Calculated properties

the 180° domain wall on (11-20) in wurtzite GaN, the armchair inversion boundary, at +5% biaxial strain across the polar axis | r²SCAN+rVV10 (remark: this method missed its lab check) | expansion across the wall: 6 pm
180° DW on (10-10) in wurtzite-type ZnO, IDB* boundary on {10-10}, +1% equibiaxial strain ⊥ c | r²SCAN+rVV10 (remark: this method missed its lab check) | expansion across the wall: 6 pm